Computed values

r²SCAN+rVV10 predicts that CoTeO4 (P-421m) has a largest local moment of 2.56 Bohr magnetons, a saturation magnetic polarisation Js of 0.00 T, an unsigned degree of spin polarisation at EF of 0.0 % and an energy gain of the FM state over the most stable alternative spin configuration of -27.2 meV per magnetic atom. hybrid DFT (HSE06) gives tetragonal TcBa2O4 (I4/mmm) a largest local moment of 1.64 Bohr magnetons, a saturation magnetic polarisation Js of 0.00 T and an energy gain of the FM state over the most stable alternative spin configuration of -226 meV per magnetic atom.